Simulation summary

SnO monolayer/Ti(11-20) / r²SCAN+rVV10 (remark: the sheet didn't stay whole) / work of separation without relaxation 2.747 J/m2 / vertical distance between the monolayer and the surface 2.237 Å / contact work function 3.316 eV / change in vacuum level upon adsorption of the 2D material 0.573 eV
HfS2 monolayer/HfN(100) / r²SCAN+rVV10 / work of separation without relaxation 1.986 J/m2 / vertical distance between the monolayer and the surface 2.617 Å / contact work function 2.235 eV / change in vacuum level upon adsorption of the 2D material 2.737 eV
ZrS2 monolayer/Mo(110) / r²SCAN+rVV10 (remark: the sheet didn't stay whole) / work of separation without relaxation 2.488 J/m2 / vertical distance between the monolayer and the surface 2.069 Å / contact work function 4.670 eV / change in vacuum level upon adsorption of the 2D material 0.466 eV
MoSSe monolayer (S side down)/NiSi2(110) / r²SCAN+rVV10 / work of separation without relaxation 0.378 J/m2 / vertical distance between the monolayer and the surface 3.175 Å / contact work function 5.033 eV / change in vacuum level upon adsorption of the 2D material -0.688 eV
h-BN monolayer/HfSiS / r²SCAN+rVV10 / work of separation without relaxation 0.280 J/m2 / vertical distance between the monolayer and the surface 3.364 Å / contact work function 4.752 eV / change in vacuum level upon adsorption of the 2D material -0.187 eV
HfS2 monolayer/CoSi2(110) / r²SCAN+rVV10 / work of separation without relaxation 0.537 J/m2 / vertical distance between the monolayer and the surface 2.786 Å / contact work function 5.054 eV / change in vacuum level upon adsorption of the 2D material 0.116 eV
PtSe2 monolayer/PtTe2 / r²SCAN+rVV10 / work of separation without relaxation 0.278 J/m2 / vertical distance between the monolayer and the surface 3.374 Å / contact work function 4.403 eV / change in vacuum level upon adsorption of the 2D material 0.259 eV
SnO monolayer/PtTe / r²SCAN+rVV10 / work of separation without relaxation 0.288 J/m2 / vertical distance between the monolayer and the surface 3.477 Å / contact work function 4.778 eV / change in vacuum level upon adsorption of the 2D material -0.245 eV
monolayer MoS2 on TiTe2 / r²SCAN+rVV10 / work of separation without relaxation 0.276 J/m2 / vertical distance between the monolayer and the surface 3.538 Å / contact work function 5.027 eV / change in vacuum level upon adsorption of the 2D material 0.018 eV
antimonene monolayer/NbC(100) / r²SCAN+rVV10 / work of separation without relaxation 0.677 J/m2 / vertical distance between the monolayer and the surface 2.972 Å / contact work function 3.695 eV / change in vacuum level upon adsorption of the 2D material 0.194 eV
BiOBr monolayer/Rh(111) / r²SCAN+rVV10 / work of separation without relaxation 0.626 J/m2 / vertical distance between the monolayer and the surface 2.556 Å / contact work function 5.230 eV / change in vacuum level upon adsorption of the 2D material -0.733 eV
MoSe2 monolayer/Ti(10-10) / r²SCAN+rVV10 (remark: the sheet didn't stay whole) / work of separation without relaxation 2.558 J/m2 / vertical distance between the monolayer and the surface 1.847 Å / contact work function 3.968 eV / change in vacuum level upon adsorption of the 2D material 0.676 eV
Sb2Te3 monolayer/RhTe2 / r²SCAN+rVV10 / work of separation without relaxation 0.339 J/m2 / vertical distance between the monolayer and the surface 3.311 Å / contact work function 5.059 eV / change in vacuum level upon adsorption of the 2D material -0.355 eV
monolayer HfSe2 on ZrSiSe / r²SCAN+rVV10 / work of separation without relaxation 0.262 J/m2 / vertical distance between the monolayer and the surface 3.362 Å / contact work function 4.968 eV / change in vacuum level upon adsorption of the 2D material 0.107 eV
GaS monolayer/TiSe2 / r²SCAN+rVV10 / work of separation without relaxation 0.273 J/m2 / vertical distance between the monolayer and the surface 3.238 Å / contact work function 5.523 eV / change in vacuum level upon adsorption of the 2D material -0.142 eV
HfS2 monolayer/ZrC(100) / r²SCAN+rVV10 / work of separation without relaxation 0.648 J/m2 / vertical distance between the monolayer and the surface 2.983 Å / contact work function 3.966 eV / change in vacuum level upon adsorption of the 2D material 1.088 eV